First-principles data

| compound | system | method | remark | coverage-induced shift of the transition-state energy from its clean-surface value, both relative to the gas phase [eV] |
|---|---|---|---|---|
| reaction TiCpCl3* → Ti(cyclo[CCHCHCHCH])Cl3* + H* on Al-terminated γ-TiAl(110) precovered with 17.5 Al per nm² | in-plane cell area 1.37 nm² | r2SCAN+rVV10//rev-vdW-DF2 | the same calculation in rev-vdW-DF2 missed its lab check on clean surfaces' barriers; the barrier may be too low, as DFT didn't follow the whole path; the saddle is mainly another motion than the bond's breaking; the slab's lower magnetic state isn't used; it binds differently on the clean surface | -0.11 |